DFT results

Sr2Cu3Zn2 [C2/m] by r2SCAN -> interband imaginary permittivity ε″ at 0.5 eV 52, interband imaginary permittivity ε″ at 0.75 eV 47, interband imaginary permittivity ε″ at 1 eV 34, interband imaginary permittivity ε″ at 1.25 eV 21, interband imaginary permittivity ε″ at 1.5 eV 12, interband imaginary permittivity ε″ at 2 eV 7.7
Rh₄Ga₃Sn [I4/mmm] by r2SCAN -> interband imaginary permittivity ε″ at 0.5 eV 20, interband imaginary permittivity ε″ at 0.75 eV 13, interband imaginary permittivity ε″ at 1 eV 15, interband imaginary permittivity ε″ at 1.25 eV 17, interband imaginary permittivity ε″ at 1.5 eV 16, interband imaginary permittivity ε″ at 2 eV 15
Sr₂NiBiN [P4/mmm] by r2SCAN -> interband imaginary permittivity ε″ at 3 eV 9.7, interband imaginary permittivity ε″ at 5 eV 5.8
La₃Pd₄Zn₂ [C2/m] by r2SCAN -> interband imaginary permittivity ε″ at 0.5 eV 77, interband imaginary permittivity ε″ at 0.75 eV 49, interband imaginary permittivity ε″ at 1 eV 35, interband imaginary permittivity ε″ at 1.25 eV 26, interband imaginary permittivity ε″ at 1.5 eV 20, interband imaginary permittivity ε″ at 2 eV 11
BaAuIn₂ [Cmcm] by r2SCAN -> interband imaginary permittivity ε″ at 0.5 eV 47, interband imaginary permittivity ε″ at 0.75 eV 36, interband imaginary permittivity ε″ at 1 eV 26, interband imaginary permittivity ε″ at 1.25 eV 20, interband imaginary permittivity ε″ at 1.5 eV 21, interband imaginary permittivity ε″ at 2 eV 19
La₃Mg [Pm-3m] by r2SCAN -> interband imaginary permittivity ε″ at 0.5 eV 52, interband imaginary permittivity ε″ at 0.75 eV 43, interband imaginary permittivity ε″ at 1 eV 45, interband imaginary permittivity ε″ at 1.25 eV 42, interband imaginary permittivity ε″ at 1.5 eV 35, interband imaginary permittivity ε″ at 2 eV 20
Ni₆GaAl₅ [Cmmm] by r2SCAN -> interband imaginary permittivity ε″ at 3 eV 12, interband imaginary permittivity ε″ at 5 eV 8.3
LaAu₄In₅ [C2/m] by r2SCAN -> interband imaginary permittivity ε″ at 3 eV 11, interband imaginary permittivity ε″ at 5 eV 4.4
Mg₇In [I4/mmm] by r2SCAN -> interband imaginary permittivity ε″ at 0.5 eV 160, interband imaginary permittivity ε″ at 0.75 eV 85, interband imaginary permittivity ε″ at 1 eV 52, interband imaginary permittivity ε″ at 1.25 eV 41, interband imaginary permittivity ε″ at 1.5 eV 28, interband imaginary permittivity ε″ at 2 eV 10
Ba₂PtSi [P2₁/m] by r2SCAN -> interband imaginary permittivity ε″ at 0.5 eV 20, interband imaginary permittivity ε″ at 0.75 eV 16, interband imaginary permittivity ε″ at 1 eV 17, interband imaginary permittivity ε″ at 1.25 eV 15, interband imaginary permittivity ε″ at 1.5 eV 15, interband imaginary permittivity ε″ at 2 eV 11
La5Pd5Pt2 [C2/m] by r2SCAN -> interband imaginary permittivity ε″ at 3 eV 14, interband imaginary permittivity ε″ at 5 eV 8.0
MgAu₄Zn₂ [I4/mmm] by r2SCAN -> interband imaginary permittivity ε″ at 0.5 eV 152, interband imaginary permittivity ε″ at 0.75 eV 45, interband imaginary permittivity ε″ at 1 eV 24, interband imaginary permittivity ε″ at 1.25 eV 19, interband imaginary permittivity ε″ at 1.5 eV 24, interband imaginary permittivity ε″ at 2 eV 15
Pd₆Au₅Sn [Immm] by r2SCAN -> interband imaginary permittivity ε″ at 0.5 eV 49, interband imaginary permittivity ε″ at 0.75 eV 27, interband imaginary permittivity ε″ at 1 eV 29, interband imaginary permittivity ε″ at 1.25 eV 28, interband imaginary permittivity ε″ at 1.5 eV 26, interband imaginary permittivity ε″ at 2 eV 16
Y₆SnAs₂Se₃ [C2/m] by r2SCAN+rVV10 -> interband imaginary permittivity ε″ at 3 eV 7.6, interband imaginary permittivity ε″ at 5 eV 7.6
Cu₄Au₄Al₃ [I4/mmm] by r2SCAN -> interband imaginary permittivity ε″ at 3 eV 9.8, interband imaginary permittivity ε″ at 5 eV 5.7
MnRh₃Al₂ [P4/mmm] by r2SCAN -> interband imaginary permittivity ε″ at 0.5 eV 45, interband imaginary permittivity ε″ at 0.75 eV 37, interband imaginary permittivity ε″ at 1 eV 34, interband imaginary permittivity ε″ at 1.25 eV 28, interband imaginary permittivity ε″ at 1.5 eV 24, interband imaginary permittivity ε″ at 2 eV 20
Zr5TiIn4 [P4/mmm] by r2SCAN -> interband imaginary permittivity ε″ at 0.5 eV 55, interband imaginary permittivity ε″ at 0.75 eV 26, interband imaginary permittivity ε″ at 1 eV 24, interband imaginary permittivity ε″ at 1.25 eV 27, interband imaginary permittivity ε″ at 1.5 eV 23, interband imaginary permittivity ε″ at 2 eV 18
Ca₂Cu₂Ga [C2/c] by r2SCAN -> interband imaginary permittivity ε″ at 0.5 eV 74, interband imaginary permittivity ε″ at 0.75 eV 56, interband imaginary permittivity ε″ at 1 eV 33, interband imaginary permittivity ε″ at 1.25 eV 28, interband imaginary permittivity ε″ at 1.5 eV 22, interband imaginary permittivity ε″ at 2 eV 12
Ti₃Ir₂Pd [P4/mmm] by r2SCAN -> interband imaginary permittivity ε″ at 3 eV 19, interband imaginary permittivity ε″ at 5 eV 13
Sc₆PtGa₅ [Cmmm] by r2SCAN -> interband imaginary permittivity ε″ at 3 eV 15, interband imaginary permittivity ε″ at 5 eV 10
TmV6Sn6 [P6/mmm] by r2SCAN -> interband imaginary permittivity ε″ at 3 eV 14, interband imaginary permittivity ε″ at 5 eV 14
LaPdTl [P-62m] by r2SCAN -> interband imaginary permittivity ε″ at 0.5 eV 56, interband imaginary permittivity ε″ at 0.75 eV 33, interband imaginary permittivity ε″ at 1 eV 28, interband imaginary permittivity ε″ at 1.25 eV 29, interband imaginary permittivity ε″ at 1.5 eV 26, interband imaginary permittivity ε″ at 2 eV 18
LaAuGe3 [Cmcm] by r2SCAN -> interband imaginary permittivity ε″ at 3 eV 16, interband imaginary permittivity ε″ at 5 eV 6.3
ThCuIn [F-43m] by r2SCAN -> interband imaginary permittivity ε″ at 3 eV 14, interband imaginary permittivity ε″ at 5 eV 8.4